Calculated properties

rVV10 run on strontium calcium nickel silicide Sr2CaNi3Si6 (C2/m) (remark: doubtful: it includes the strain energy of another functional's geometry) finished: E_mix (ref. SrNiSi2 and CaNiSi2, both R-3m) = 5.062 meV/atom